{"formula": "amorphous SiO2 with 4.1 OH per nm²", "case": "reaction [C2H3O2]* + Mo(NtBu)2(NMe2)2 → NMe2* + [C2H3O2]Mo(NtBu)2(NMe2) (Mo(NtBu)2(NMe2)2 = bis(tert-butylimido)bis(dimethylamido)molybdenum) at a full inhibitor layer of acetic acid (bound by AcOH + OH* → C2H3O2* + H2O; 3.4 per nm²), less one molecule per cell,, 1.45 nm² cell, gas at 10 Pa", "xc": "transition-state theory on rev-vdW-DF2//r2SCAN+rVV10", "remark": "not checked against measurements; an unconfirmed saddle; one patch of a glass that a learned potential made; the separated products may be too high; the slab has a lower form; with estimated vibrations", "log10 of the net rate per site in s⁻¹ at 150 °C, ignoring competing reactions": -5.9, "log10 of the net rate per site in s⁻¹ at 250 °C, ignoring competing reactions": -5.5, "log10 of the net rate per site in s⁻¹ at 350 °C, ignoring competing reactions": -5.1}
{"formula": "amorphous Al2O3 surface with an OH density of 7.2 nm⁻²", "case": "reaction O-H* + SiMe3Cl → O-SiMe3* + HCl (SiMe3Cl = chlorotrimethylsilane), 1.11 nm² supercell, gas pressure 10 Pa", "xc": "transition-state theory on r2SCAN+rVV10", "remark": "this method missed its lab check on sticking probabilities; a lower path may exist; one patch of a glass that a learned potential made; other bonds change too; the slab has a lower form", "log10 of the net rate per site in s⁻¹ at 150 °C, ignoring competing reactions": 0.9, "log10 of the net rate per site in s⁻¹ at 250 °C, ignoring competing reactions": 0.4, "log10 of the net rate per site in s⁻¹ at 350 °C, ignoring competing reactions": 0.2, "log10 of the net rate per site in s⁻¹ at 450 °C, ignoring competing reactions": 0.0}
{"formula": "amorphous TiO2 surface with an OH density of 4.1 nm⁻²", "case": "reaction Ru(tmm)(CO)3 → Ru(tmm)(CO)2* + CO (Ru(tmm)(CO)3 = tricarbonyl(trimethylenemethane)ruthenium) at a full inhibitor layer of bis(dimethylamino)dimethylsilane (bound by SiMe2(NMe2)2 + H* → SiC4H12N* + C2H7N; 2.0 per nm²), less one molecule per cell,, 1.46 nm² supercell, gas pressure 10 Pa", "xc": "transition-state theory on ωB97M-V//r2SCAN+rVV10", "remark": "not checked against measurements; one patch of a glass that a learned potential made; with estimated vibrations", "log10 of the net rate per site in s⁻¹ at 150 °C, ignoring competing reactions": -11.2, "log10 of the net rate per site in s⁻¹ at 250 °C, ignoring competing reactions": -9.2, "log10 of the net rate per site in s⁻¹ at 350 °C, ignoring competing reactions": -7.9}
{"formula": "clean TiN(100)", "case": "reaction MoCl5 → MoCl4* + Cl* at a full inhibitor layer of butylphosphonic acid (bound by BuPO3H2 → PC4H10O3* + ½ H2; 5.6 per nm²), 1.78 nm² supercell, gas pressure 10 Pa", "xc": "transition-state theory on r2SCAN+rVV10", "remark": "not checked against measurements; a surface atom is drawn up, over an unknown barrier; from a constrained structure, not a true saddle; the adsorbed precursor is ionized, so this holds only at about one per cell; the final products' energy is unknown; with estimated vibrations", "log10 of the net rate per site in s⁻¹ at 250 °C, ignoring competing reactions": -44.0, "log10 of the net rate per site in s⁻¹ at 400 °C, ignoring competing reactions": -34.7, "log10 of the net rate per site in s⁻¹ at 550 °C, ignoring competing reactions": -28.8}
{"formula": "amorphous HfO2 surface with an OH density of 6.7 nm⁻²", "case": "reaction C3H9OSi* + H* → C3H10OSi at a full inhibitor layer of (dimethylamino)trimethylsilane (bound by SiMe3(NMe2) + H* → SiC3H9* + C2H7N; 2.5 per nm²), supercell area of 1.19 nm²", "xc": "transition-state theory on rev-vdW-DF2//r2SCAN+rVV10", "remark": "r2SCAN+rVV10 missed its lab check on layers' densities and losses; one patch of a glass that a learned potential made", "log10 of the net rate per site in s⁻¹ at 150 °C, ignoring competing reactions": -4.7, "log10 of the net rate per site in s⁻¹ at 250 °C, ignoring competing reactions": -0.3, "log10 of the net rate per site in s⁻¹ at 350 °C, ignoring competing reactions": 2.6, "log10 of the net rate per site in s⁻¹ at 450 °C, ignoring competing reactions": 4.7}
{"formula": "bare W(110)", "case": "reaction Ru(EtCp)2 → C14H17Ru* + H* (by C-H scission; Ru(EtCp)2 = bis(ethylcyclopentadienyl)ruthenium) at a full inhibitor layer of acetic acid (bound by AcOH → C2H3O2* + ½ H2; 7.4 per nm²), less one molecule per cell,, 1.48 nm² cell, gas at 10 Pa", "xc": "transition-state theory on r2SCAN+rVV10", "remark": "not checked against measurements; assumes that the H is carried off; with estimated vibrations", "log10 of the net rate per site in s⁻¹ at 150 °C, ignoring competing reactions": -13.5, "log10 of the net rate per site in s⁻¹ at 250 °C, ignoring competing reactions": -11.3, "log10 of the net rate per site in s⁻¹ at 350 °C, ignoring competing reactions": -9.7}
{"formula": "bare (0001) face of ruthenium", "case": "reaction [C2H5S]* + HfCp(NMe2)3 → NMe2* + [C2H5S]Hf(C5H5)(NMe2)2 (HfCp(NMe2)3 = (cyclopentadienyl)tris(dimethylamido)hafnium) at a full inhibitor layer of ethanethiol (bound by EtSH → C2H5S* + ½ H2; 6.3 per nm²), less one molecule per cell,, 1.57 nm² supercell, gas pressure 10 Pa", "xc": "transition-state theory on optB88-vdW//r2SCAN+rVV10", "remark": "not checked against measurements; from a constrained structure, not a true saddle; the final products' energy is unknown; with estimated vibrations", "log10 of the net rate per site in s⁻¹ at 150 °C, ignoring competing reactions": -51.0, "log10 of the net rate per site in s⁻¹ at 250 °C, ignoring competing reactions": -42.6, "log10 of the net rate per site in s⁻¹ at 350 °C, ignoring competing reactions": -36.9}
{"formula": "a-MoO3 with 4.1 OH/nm² (Mo native oxide model)", "case": "reaction O-[C6H11]* + MoCl5 → O-MoCl4* + [C6H11]Cl at a full inhibitor layer of 3-hexyne (bound by hexyne + H* → C6H11*; 2.7 per nm²), 1.46 nm² supercell, gas pressure 10 Pa", "xc": "transition-state theory on r2SCAN+rVV10", "remark": "not checked against measurements; a structure isn't fully relaxed; from a constrained structure, not a true saddle; one patch of a glass that a learned potential made; with estimated vibrations", "log10 of the net rate per site in s⁻¹ at 250 °C, ignoring competing reactions": -20.0, "log10 of the net rate per site in s⁻¹ at 400 °C, ignoring competing reactions": -15.8, "log10 of the net rate per site in s⁻¹ at 550 °C, ignoring competing reactions": -13.2}
{"formula": "bare Pnma-NiSi(010) (b < a, c)", "case": "reaction BuSH → SBu* + H* (by S-H scission; BuSH = butanethiol), 1.13 nm² supercell, gas pressure 10 Pa", "xc": "transition-state theory on optB88-vdW//r2SCAN+rVV10", "remark": "r2SCAN+rVV10 missed its lab check on sticking probabilities; assumes that the H is carried off; the slab has a lower form", "log10 of the net rate per site in s⁻¹ at 150 °C, ignoring competing reactions": 4.4, "log10 of the net rate per site in s⁻¹ at 250 °C, ignoring competing reactions": 4.4, "log10 of the net rate per site in s⁻¹ at 350 °C, ignoring competing reactions": 4.3, "log10 of the net rate per site in s⁻¹ at 450 °C, ignoring competing reactions": 4.3}
{"formula": "non-crystalline Si3N4 with 4.3 surface NH2 and 4.3 surface NH per square nanometer", "case": "reaction [C11H19O2]* + Hf(NMe2)4 → NMe2* + [C11H19O2]Hf(NMe2)3 (Hf(NMe2)4 = tetrakis(dimethylamido)hafnium) at a full inhibitor layer of 2,2,6,6-tetramethyl-3,5-heptanedione (enol) (bound by Hthd + NH2* → C11H19O2* + NH3; 1.7 per nm²), less one molecule per cell,, 1.16 nm² supercell, gas pressure 10 Pa", "xc": "transition-state theory on HSE06-D3(BJ)//r2SCAN+rVV10", "remark": "not checked against measurements; from a constrained structure, not a true saddle; its edge-sharing tetrahedra may be unusually reactive; one patch of a glass that a learned potential made; other bonds change too; the final products' energy is unknown; the reference layer relaxed to a lower form; the slab has a lower form; with estimated vibrations", "log10 of the net rate per site in s⁻¹ at 150 °C, ignoring competing reactions": -61.0, "log10 of the net rate per site in s⁻¹ at 250 °C, ignoring competing reactions": -50.8, "log10 of the net rate per site in s⁻¹ at 350 °C, ignoring competing reactions": -43.9}
{"formula": "bare (110) face of molybdenum", "case": "reaction [C4H9S]* + Mo(CO)6 → [C4H9S]Mo(CO)5* + CO at a full inhibitor layer of butanethiol (bound by BuSH → C4H9S* + ½ H2; 5.9 per nm²), 1.54 nm² supercell, gas pressure 10 Pa", "xc": "transition-state theory on optB88-vdW//r2SCAN+rVV10", "remark": "not checked against measurements; a structure isn't fully relaxed; from a constrained structure, not a true saddle; the final products' energy is unknown; with estimated vibrations", "log10 of the net rate per site in s⁻¹ at 150 °C, ignoring competing reactions": -62.5, "log10 of the net rate per site in s⁻¹ at 250 °C, ignoring competing reactions": -51.0, "log10 of the net rate per site in s⁻¹ at 350 °C, ignoring competing reactions": -43.1}
{"formula": "bare (111) face of copper", "case": "reaction RuCpEt(CO)2 → Ru(C5H5)Et(CO)* + CO* (RuCpEt(CO)2 = dicarbonyl(cyclopentadienyl)(ethyl)ruthenium), 0.88 nm² supercell, gas pressure 10 Pa", "xc": "transition-state theory on optB88-vdW//r2SCAN+rVV10", "remark": "r2SCAN+rVV10 missed its lab check on sticking probabilities; the product can fall back, so it assumes a further step that takes 1 s", "log10 of the net rate per site in s⁻¹ at 150 °C, ignoring competing reactions": -6.6, "log10 of the net rate per site in s⁻¹ at 250 °C, ignoring competing reactions": -8.0, "log10 of the net rate per site in s⁻¹ at 350 °C, ignoring competing reactions": -8.9, "log10 of the net rate per site in s⁻¹ at 450 °C, ignoring competing reactions": -9.6}